Calculated properties

1. B-doped wurtzite Al0.75Sc0.25N with B on 8.33% of cation sites, (0001) film, -2% epitaxial strain, one Al32Sc12B4N48 SQS supercell: DFT-PBEsol (remark: not checked against measurements) a 3.147 angstrom, c-axis lattice parameter 5.050 angstrom
2. CHCHC(ads) → CHC(ads) + CH(ads) on Rh(211): r²SCAN+rVV10//rev-vdW-DF2 (remark: the same calculation in rev-vdW-DF2 missed its lab check; the slab's lower magnetic state isn't used) forward activation barrier from the adsorbed reactant 1.26 eV
3. ZrSiO4 (I41/amd), interstitial H, charge +1, atom: O with 1 H at 1.00 Å, 1 Si at 1.71 Å and 2 Zr at 2.32 to 2.49 Å, 1.0 Å from the defect: r²SCAN ΔSCF (remark: such values missed their lab check) change in oxygen 1s binding energy from its perfect-crystal value 2.80 eV, O 1s BE shift due to initial-state effects, relative to the perfect lattice 2.28 eV, final-state contribution to the O 1s core-level shift relative to the perfect crystal 0.52 eV
4. amorphous SiCN:H with a hydrogen content of 39 at.% (simulation cell Si36N22C28H54), reaction Si-C + H2O → Si-OH + H-C of one molecule with one Si-C bond, reactant complex at a single typical site: bond length 1.89 Å, Si under attack with 3 N and 1 C neighbors, departing C with 2 H and 2 Si neighbors at 107°, 110° and 115° to the bond: r²SCAN+rVV10 (remark: the glass is a bond-switching model) r(Si_attacked–C_leaving) 1.89 angstrom, d(Si–O) between the attacked atom and the O from the molecule 5.64 angstrom, distance d(O–H) between the molecule's O and the H being transferred 0.97 angstrom, r(leaving C···transferred H) 5.91 angstrom
5. gas-phase oxidative addition Ir(MeCp) + SiH2Cl2 → IrH(SiHCl2)(MeCp): r²SCAN-D4//ωB97X-D3(BJ) (remark: the same calculation in ωB97M-V missed its lab check on transition metals' reaction enthalpies; strong spin-orbit coupling is left out) enthalpy change of the reaction at 298 K -360.1 kJ/mol
6. low-density a-InGaZnO4 (ρ = 4.75 g/cm³), Ga atom (neighbours O at 1.79, 1.80 and 1.84 Å; nearest metal Zn at 2.85 Å; 1.9 Å from the defect) at an O vacancy (charge +1; the missing O was bonded to 2 In and 1 Ga; nearest metals In at 1.6 Å, Ga at 1.9 Å, Zn at 2.5 Å, In at 2.8 Å and Ga at 3.0 Å): LAK on r²SCAN geometries (remark: not checked against measurements; a learned potential made the glass; the isotropic part lacks core polarization; this form is never the stable one in HSE06) a_iso for ⁶⁹Ga 374 MHz, ⁶⁹Ga hyperfine tensor principal component with the smallest absolute value 327 MHz, intermediate-magnitude principal value of the ⁶⁹Ga hyperfine tensor 329 MHz, ⁶⁹Ga HFC tensor principal value of greatest magnitude 468 MHz
7. O vacancy near the a-HfO2/monolayer-MoS2 interface, 4.2 Å from interface 1 in a-HfO2, coordinated by 3 Hf: HSE06+D3(BJ) (remark: one site in one model; one charge is only metastable; this method missed its lab check) (+1/0) charge transition level above the VBM of monolayer MoS2 2.71 eV, transition level below conduction band of monolayer MoS2 (+1/0) -0.59 eV, Et − Ev (+1/0), a-HfO2 3.56 eV, trap level (+1/0) below EC of a-HfO2 1.99 eV
8. fluorinated monoclinic ZrO2(-111), with 18.0 F per nm², etch step *ZrF4 + *O + HF(g) + HF(g) → *ZrF4-F + *O-H + HF(g) (HF splitting its H-F bond over ZrF4 and O, with a second HF as the proton's relay), at a site with one Zr that starts bonded to O at 1.97, O at 1.99, O at 2.24, F at 2.02, F at 2.07, F at 2.16 and F at 2.36 Å, 1.33 nm² cell: transition-state theory on HSE06-D3(BJ)//r²SCAN+rVV10 (remark: not checked against measurements; the products lie above the transition state; the surface is metastable, as it has a lower form) log10(k/s⁻¹) for barrier crossing from the adsorbed state at 25 °C -8.6, log10(k/s⁻¹) for barrier crossing from the adsorbed state at 250 °C 0.3, log10(k/s⁻¹) for barrier crossing from the adsorbed state at 600 °C 5.0
9. bismuth-doped Si3Ge (P-4m2) with [Bi_Ge] = 1.5×10²¹ cm⁻³ (12.5% of that sublattice), non-SOC calculation, ordered alloy host at its undoped r2SCAN lattice constants, periodic neutral impurity array: LAK on r²SCAN geometries (remark: not checked against measurements) carrier group velocity at the Fermi surface divided by that of the pristine host band, corrected for the array's zone folding 1.04, fraction of spectral weight remaining in the unfolded band at the Fermi surface (FS) 87 %, Bi band character at EF 11 %, projection of the pristine host band onto the atom the dopant replaces, at the Fermi surface 4.4 %
10. polar orthorhombic (Pca21) HfO2 with Ca on 3.12% of the cation sites and compensating vacancies on 1.56% of the O sites, stress-free, one quasi-random Hf31CaO63 cell, uniform polarization reversal through the tetragonal structure: r²SCAN+rVV10 (remark: this method missed its lab check; real films switch at far lower fields) intrinsic coercive field from max. dE/dP along the path, forward switching 15.3 MV/cm, intrinsic Ec from the steepest slope of the path (backward) 12.5 MV/cm
11. amorphous SiO2 with 4.1 OH per nm², band of the antisymmetric deformation of CH3 bonded to O (4 modes per cell) at the reacting site after the step O-H* + SiPh(OMe)3 → O-SiPh(OMe)2* + MeOH, 1.5 nm² cell: rev-vdW-DF2 (remark: such values missed their lab check in r2SCAN+rVV10; one small patch, and a learned potential made the glass; the product may have lower forms) intensity-weighted mean harmonic frequency 1446 1/cm
12. an O vacancy near the interface of monoclinic HfO2(001) on amorphous SiO2, 3.5 Å into the monoclinic HfO2 from interface 2, at a site bonded to 3 Hf, Fermi level at the VBM of monoclinic HfO2, against O2 molecules: DFT-HSE06 (remark: one site in one model; a nearby site is lower; a lower state of another sort isn't counted; not checked against measurements) defect formation energy in charge state +1 2.41 eV
13. Ru(0001) (clean surface), reaction CHO2* → CHO* + O* at a full inhibitor layer of HCOOH (bound by HCOOH → CHO2* + ½ H2; 7.6 per nm²), 1.57 nm² supercell: r²SCAN+rVV10 (remark: this method missed its lab check on layers' densities and losses; the products may lie far above their lowest places) reaction energy to the adsorbed products 2.12 eV
14. zinc blende boron phosphide, Zr_B center, relaxed off-site Zr configuration, +1 charge state: DFT-PBEsol (remark: from a small supercell, whose images affect the defect strongly) Zr self-force constant along the softest principal axis 10.7 eV/Å², on-site IFC of Zr (intermediate axis) 27.9 eV/Å², on-site force constant of Zr along the stiffest direction 27.9 eV/Å²
15. pristine TiN(100) against an amorphous Al2O3 surface carrying 7.2 OH groups per nm², initial uptake of bis(tert-butylimido)bis(dimethylamido)molybdenum after the inhibitor bis(dimethylamino)dimethylsilane (100 Pa; a layer with a one-molecule gap in each cell wherever it stays), precursor supplied at 10 Pa: transition-state theory on r²SCAN+rVV10 (no better than guessing on published processes) (remark: this method missed its lab check on sticking probabilities; first steps on ideal surfaces, not a film's selectivity; one patch of a glass that a learned potential made; the slab has a lower form; this approach missed its lab check on selectivity; uptake on TiN(100) may be too high) log10 of the uptake rate on TiN(100) over that on Al2O3 at 150 °C 2.2
16. polar orthorhombic (Pca21) HfO2 with Zn on 9.38% of the cation sites and compensating vacancies on 4.69% of the O sites, stress-free, one quasi-random Hf29Zn3O61 cell, single domain, axis 1 the long one and 3 along the polarization as counted from fluorite: DFT-r2SCAN (remark: not checked against measurements) d33 piezoelectric coefficient -1.5 pm/V, d31 piezoelectric coefficient -0.2 pm/V, d32 piezoelectric coefficient -1.8 pm/V, d15 piezoelectric coefficient 1.4 pm/V, d24 piezoelectric coefficient 11.3 pm/V, clamped-film piezoelectric coefficient d33,f along c -2.21 pm/V
17. polar orthorhombic (Pca21) Hf0.5Zr0.5O2 with La on 6.25% of the cation sites and compensating vacancies on 1.56% of the O sites, (111) film at -3% biaxial strain, one quasi-random Hf15Zr15La2O63 cell, lowest unconstrained path found for polarization reversal in 32 formula units: DFT-r2SCAN (remark: not checked against measurements) polarisation switching barrier 29.8 meV per formula unit
18. Ga in place of one Al atom 2.1 Å below the Al/Co-terminated CoAl(110) surface: rev-vdW-DF2 (remark: run without spin, though it may be magnetic) Ga height above the topmost atoms of the clean surface -2.13 angstrom, off-center displacement of Ga 0.01 angstrom, shortest d(Ga–Co) 2.38 angstrom, shortest d(Ga–Al) 2.84 angstrom, Bader charge of the gallium atom 0.19 e, maximum relaxation distance of any host atom 0.03 angstrom
19. Hf2Ni2Sn (P42/mnm), structure optimized with r2SCAN: LAK + Boltzmann transport with a constant mean free path (remark: the same calculation in r2SCAN missed its lab check; the mean Hall coefficient's sign depends on the scattering that is assumed) 295 K ordinary Hall coeff. (low field, B along a, − for electrons, + for holes) -5.98 ×10⁻¹⁰ m³/C, ordinary weak-field Hall coefficient at 295 K with the field along the c axis (negative for electron-like carriers) 10.8 ×10⁻¹⁰ m³/C, directionally averaged low-field Hall coefficient R0 at T = 295 K -0.381 ×10⁻¹⁰ m³/C
20. gas-phase dissociative electron attachment e⁻ + Ni(CO)3(PMe3) → Ni(CO)3⁻ + PMe3: B2GP-PLYP-D3(BJ)//ωB97X-D3(BJ) (remark: not checked against measurements; the double hybrid and the other functionals disagree; spin-contaminated) thermochemical reaction threshold ΔE(0 K) 1.15 eV
21. HfO2-covered, gallium-terminated GaAs(001), O atom (bonded to 1 Ga at 1.77 Å and 1 Hf at 1.93 Å with an angle of 137°; 1.0 Å into the amorphous HfO2 from the interface) in a stack: PBEsol ΔSCF on HSE06 geometries (remark: atoms' shifts narrowly missed their lab check; one small model of the interface) ΔBE(O 1s) vs. the amorphous HfO2 interior mean -0.76 eV, initial-state component of the oxygen 1s chemical shift from the mean peak position inside the amorphous HfO2 -0.52 eV, screening contribution to the O 1s binding energy shift relative to the average in the amorphous HfO2 interior -0.24 eV
22. EtSH adsorbed on W(110), with half a layer of O in threefold hollows (2×1), molecular adsorption, coverage 0.88 nm⁻²: vdW-DF2 (remark: at best metastable, as a reacted form is lower in r2SCAN+rVV10) minimum S-W distance between adsorbate S and surface W 2.75 angstrom
23. C (Fd-3m), S on C's site: r²SCAN with HSE06 band edges (remark: the host's gap may be too narrow) (0/+) level relative to the valence band maximum 3.73 eV, (0/+) level's depth below the conduction band minimum 1.57 eV, (-/0) level relative to the valence band maximum 4.96 eV, (-/0) level's depth below the conduction band minimum 0.34 eV
24. Zn_Sn point defect in unsupported puckered 2D SnS: DFT-HSE06 (remark: such sites, shapes and spins missed their lab check) net spin polarization N_↑ − N_↓ in the +2 charge state 0.0 μB, d(Zn–S) to the nearest neighbour at q = +2 2.34 angstrom, Bader partial charge on the Zn atom, cell charge +2 0.97 e, net spin polarization N_↑ − N_↓ in the +1 charge state 1 μB, d(Zn–S) to the nearest neighbour at q = +1 2.28 angstrom, Bader partial charge on the Zn atom, cell charge +1 0.94 e
25. AlN (aluminum nitride), P_Al center, orientational average, P in an off-center position, net defect charge -2, free-carrier scattering omitted: HSE06 (partly with r²SCAN force constants) + T-matrix and Boltzmann transport (remark: the same calculation in r2SCAN missed its lab check on dopants that give free carriers; the defect's scattering is probably a little low) critical defect density nc for a 10% loss of lattice thermal conductivity (LTC) at 300 K 2.1e+18 cm^-3, critical defect density nc for a 50% loss of lattice thermal conductivity (LTC) at 300 K 3e+19 cm^-3
26. a-TiO2 slab with 4.1 surface OH per nm², reaction [C4H9S]* + MoO2Cl2 → Cl* + [C4H9S]MoO2Cl at a full inhibitor layer of butanethiol (bound by BuSH + OH* → C4H9S* + H2O; 2.7 per nm²), 1.46 nm² supercell: r²SCAN+rVV10 (remark: not checked against measurements; in the adsorbed product the ligand only bridges to the surface; one patch of a glass that a learned potential made) ΔE_rxn (separated reactants → adsorbed products) -1.35 eV
27. single Y atom on free-standing ML 1H-MoS2 with an in-plane S divacancy, both vacancies in the top face at adjacent sites: r²SCAN+rVV10 (remark: this method missed its lab check; a site away from the opening is lower) depth of the deepest binding site below the free-atom energy (positive if bound) 6.13 eV, relative energy of the deepest site (zero: Y atom in its bulk) -1.79 eV, lowest-energy-site energy with respect to an adatom on the pristine monolayer -3.49 eV
28. otherwise clean GaAs(001)-β2(2×4), reaction H2(g) + Cl* → H* + HCl(g) (exchange with a surface group; the molecule's H atom bonds to the surface group's Cl atom, and the rest of the molecule stays on the surface) at a surface Ga atom at the trench's edge, a neighbouring As bears H, 2.55 nm² cell: rev-vdW-DF2//r²SCAN+rVV10 (remark: not checked against measurements) reactant adsorption energy (negative if bound) -0.08 eV, E(separated products) − E(separated reactants) 1.11 eV, reaction energy excluding product desorption (separated reactants to adsorbed products) 0.63 eV, ΔE_des of the gaseous product 0.47 eV
29. amorphous MoO3 with 4.1 OH per nm² (a model of molybdenum's native oxide), methoxo(methyl)bis(methylcyclopentadienyl)hafnium adsorbed, 1.46 nm² cell: rev-vdW-DF2//r²SCAN+rVV10 (remark: not checked against measurements; a lower, reacted state exists; an electron probably moves on adsorption; one patch of a glass that a learned potential made) molecular adsorption energy, E(surface + molecule) − E(surface) − E(molecule) -0.96 eV
30. monoclinic hafnium oxide, Mn_Hf center, charge 0, spin 3/2, about C1 symmetry, nucleus: Hf with 7 O at 2.05 to 2.27 Å, 3.29 Å from the atom with the most spin: DFT-HSE06 (remark: hardly checked against measurements for such a metal; the isotropic part lacks core polarization) ¹⁷⁷Hf HFC principal value Aii (lowest in magnitude) 4.11 MHz, intermediate-magnitude principal value of the ¹⁷⁷Hf hyperfine tensor 4.49 MHz, principal component of A(¹⁷⁷Hf) with the largest absolute value 5.26 MHz
31. gas-phase dissociative ionization e⁻ + ZnMe2(py) → ZnMe(py)⁺ + CH3 + 2 e⁻, py: pyridine: PBE0-D3(BJ)//ωB97X-D3(BJ) (remark: not checked against measurements) thermochemical reaction threshold ΔE(0 K) 7.63 eV
32. the reaction cyclo[CH(SiCl3)CHCHCHCH]* → (Cp)* + SiCl3* on Si-terminated C49-TiSi2(021) (axes a < c < b): RPBE//rev-vdW-DF2 (remark: a much lower path may exist; DFT didn't follow the whole path; the reactant is unbound in this method, so this means little) forward activation barrier from the adsorbed reactant 1.57 eV